Computed values

Task: estimate the r²SCAN+rVV10 result for the reaction O-H* + BCl3 + pyridine → O-BCl2* + pyridine·HCl (first ligand exchange) on α-cristobalite SiO₂(101) surface with 4.9 single silanol groups/nm² (1.63 nm² cell) (remark: the saddle covers only a later part of the step).
Answer: TS bond length of the new B-O bond 1.35 Å, saddle-point distance R(O···H) of the bond broken in the reaction 4.54 Å and saddle-point distance R(B···Cl) of the bond broken in the reaction 2.36 Å